revPBE+D3(BJ) run on S2 Se1 in C2, #5, at 1 GPa finished: calculated energy band gap = 1.23 eV